{"compound": "AlGe2TaO6", "space_group": "Fm-3m", "method": "HSE06@PBE", "calculated band gap [eV]": 3.20}